Calculated properties

CsBiMgI6 in P312 by r2SCAN+rVV10 => mn* parallel to the (001) plane 1.5 m_e, electron mass parallel to the c-axis 1.6 m_e
Ca₂Rh₄IrB₄ in #69 by r2SCAN meta-GGA => product of resistivity and electron mean free path along the least favourable axis 24.7 ×10⁻¹⁶ Ω m²
La₄Ni₂Sn₅ in #12 by r2SCAN meta-GGA => ħω_p (intraband, unscreened) 2.68 eV, minimum Drude plasma frequency over polarization directions 1.63 eV, energy of the lowest-lying plasmon 12.92 eV, total solar absorptance of an opaque surface 49 %, luminous transmittance T_lum for a 10 nm thin film 27 %, energy width ΔE of the hyperbolic window 0.00 eV
SrCaMgSbAs in #36 by r2SCAN+rVV10 => single-crystal elastic constant C44 26.9 GPa, single-crystal elastic constant C55 30.9 GPa, single-crystal elastic constant C66 37.1 GPa
Cs₂CeSnSe₄ in #10 by r2SCAN+rVV10 shifted to the HSE06 gap => n(0) 2.80, electronic contribution to the dielectric constant 7.82, refractive index at 589 nm 2.82, long-wavelength Δn 0.687, birefringence at 589 nm 0.500, direct optical absorption onset E_onset at 1 μm⁻¹ 0.95 eV
Ba₃Ru₂TaO₉ in #194 by r2SCAN meta-GGA => NN Ta–O separation 1.99 angstrom, NN Ru–O separation 2.00 angstrom, NN Ba–O separation 2.81 angstrom
InMoSbO6 in P42nm, 121Sb Mössbauer spectrum by r2SCAN meta-GGA => Sb Mössbauer shift δ (w.r.t. InSb) 7.23 mm/s, Sb quadrupole coupling constant -2.47 mm/s, electric field gradient (EFG) Vzz at antimony nuclei 5.62 ×10²¹ V/m², ηQ(Sb) 0.13
Ti₂VIr₂CuAl₂ in #115, 193Ir Mössbauer spectrum by r2SCAN meta-GGA => mean isomer shift δ with respect to metallic iridium 1.07 mm/s
Tl₂Ce₂MnS₆ in #12 by r2SCAN+rVV10 shifted to the HSE06 gap => refractive index along the b axis at 589 nm 2.55, refractive index at 589 nm in a direction 28° from the a axis 2.71, n (λ = 589 nm, E at 11° to c) 2.96
PbCu₂(TeO₃)₂Cl₂ in #4 by r2SCAN meta-GGA => single-crystal elastic constant C11 99.3 GPa, single-crystal elastic constant C12 29.4 GPa, single-crystal elastic constant C13 24.3 GPa, single-crystal elastic constant C22 60.4 GPa, single-crystal elastic constant C23 42.1 GPa, single-crystal elastic constant C33 75.8 GPa
C3H7NO7Zn in P212121 by r2SCAN+rVV10 => energy offset between the first and second valence bands 0.00 eV
RhSbS₄ in #12 by r2SCAN+rVV10 shifted to the HSE06 gap => calculated onset–gap separation (E_onset − E_gap) 0.34 eV, direct optical absorption onset E_onset at 10 μm⁻¹ 2.18 eV, linear absorption coefficient (direct transitions, 589 nm) 5.4 per μm, ideal solar cell efficiency for a 0.5 μm thick absorber with direct absorption only 17.8 %